First-principles data

Q: What does DFT-PBEsol give for the (100) surface of Ga5N2P3 (Imm2) (7.1 Å film)?
A: The surface energy is 0.79 J/m2.